Simulation summary

cubic PtP2(100) on orthorhombic InGaN2(100) [wurtzite (11-20)] | r2SCAN+rVV10 | work of separation: 3.19 J/m² | shortest distance across: 1.76 Å | interface dipole: 2.30 eV
CrB-type NiB(010) on cubic Ca3SnO(110) | r2SCAN+rVV10 (remark: this method failed a lab check: work of separation) | work of separation: 1.27 J/m²
tetragonal WSi2(110) on cubic CoAl(110) | r2SCAN+rVV10 | work of separation: 4.28 J/m² | shortest distance across: 2.29 Å | contact potential: -0.701 eV
Im-3m Na(100) on Fm-3m VN(100) | r2SCAN+rVV10 | work of separation: 0.768 J/m² | shortest distance across: 2.40 Å | contact potential: -1.17 eV
rhombohedral KYS2(10-14) on cubic BaSnO3(110), fit 2 | r2SCAN+rVV10 | work of separation: 0.874 J/m² | shortest distance across: 2.24 Å | interface dipole: 0.0748 eV
P-3m1 CaI2(0001) on R-3m RbPrSe2(0001) | r2SCAN+rVV10 | work of separation: 0.152 J/m² | shortest distance across: 3.87 Å | interface dipole: 0.737 eV
tetragonal TlAlF4(001) on monoclinic TaON(100) | r2SCAN+rVV10 | work of separation: 0.372 J/m² | shortest distance across: 2.80 Å | interface dipole: -0.820 eV
orthorhombic SiS2(110) on cubic GaAs(110), fit 2 | r2SCAN+rVV10 | work of separation: 0.224 J/m² | shortest distance across: 3.39 Å | interface dipole: -0.401 eV
rhombohedral LiCoO2(0001) on ferroelectric orthorhombic ZrO2(210) | r2SCAN+rVV10 | work of separation: 1.72 J/m² | shortest distance across: 1.75 Å | interface dipole: -2.30 eV
trigonal MgI2(01-11) on tetragonal BaTiO3(100) | r2SCAN+rVV10 | work of separation: 0.871 J/m² | shortest distance across: 2.16 Å | interface dipole: 1.23 eV
Pnma Co2Si(101) on R-3m Ge4As2Te7(0001) | r2SCAN+rVV10 (remark: this method failed a lab check: work of separation) | work of separation: 2.11 J/m²
Nb2C(0001) (anti-CdI2 type) covered by W(110) | r2SCAN+rVV10 | work of separation: 5.67 J/m² | work of adhesion (at most twice the metal's surface energy): 5.67 J/m² | contact angle: 63.3 degrees | spacing: 2.41 Å